{"formula": "Ru(CH₃)Cl₃ on Al-terminated RuAl(100)", "xc": "rev-vdW-DF2", "remark": "this method missed its lab check", "formation energy (against Ru(s), CH4(g), HCl(g) and H2(g)) [eV]": -3.34}
{"formula": "F_i in a-In-Ga-Zn-O (In:Ga:Zn = 5:1:6)", "case": "at a site where it rests at charge -1 as a fluoride ion, with F bonded to Ga at 1.98 Å, Zn at 2.10 Å, In at 2.60 Å, Fermi level at the conduction band minimum, against ½F2", "xc": "HISS", "remark": "a learned potential made the glass; not checked against measurements; one site in one model", "formation energy (charge -1) [eV]": -3.42}
{"formula": "N_O in a-InGaZnO₄", "case": "at an O site originally bonded to In at 2.06 Å, Zn at 2.16 Å, In at 2.21 Å, In at 2.24 Å, Fermi level at the conduction band minimum, against ½N2 and ½O2", "xc": "DD-PBE0", "remark": "a learned potential made the glass; not checked against measurements, and a related check on crystals missed; one site in one model", "formation energy (charge +1) [eV]": 6.84}
{"formula": "CH3C(O)CHC(O)O adsorbed on Cu(111)", "xc": "rev-vdW-DF2", "remark": "this method missed its lab check", "formation energy (against CH4(g), H2O(g) and H2(g)) [eV]": 5.16}
{"formula": "CH₃CH₂CH₂CH₂ adsorbed on Al-terminated theta-CuAl₂(001)", "xc": "optB88-vdW//rev-vdW-DF2", "remark": "the same calculation in rev-vdW-DF2 missed its lab check", "formation energy (against CH4(g) and H2(g)) [eV]": 1.88}
{"formula": "CH₃CC* on O-precovered Ru(0001), 9.8 O nm⁻²", "case": "1.02 nm² cell", "xc": "RPBE//rev-vdW-DF2", "remark": "the same calculation in rev-vdW-DF2 missed its lab check on clean surfaces", "formation energy (against CH4(g) and H2(g)) [eV]": 4.53, "change in adsorption energy from the clean surface (positive if weaker) [eV]": 1.29}
{"formula": "SiN adsorbed on Al-terminated Al3Ti(110)", "xc": "rev-vdW-DF2", "remark": "this method missed its lab check", "formation energy (against NH3(g), SiH4(g) and H2(g)) [eV]": -0.79}
{"formula": "cyclo[C(CH3)(SiI2)CHCHCHCH] adsorbed on Sc/Si-terminated ScSi(010) (axes c < a < b)", "xc": "optB88-vdW//rev-vdW-DF2", "remark": "the same calculation in rev-vdW-DF2 missed its lab check; a pose with a barely broken bond is lower; some starts fell apart, so it may be short-lived", "formation energy (against CH4(g), SiH4(g), HI(g) and H2(g)) [eV]": 2.72}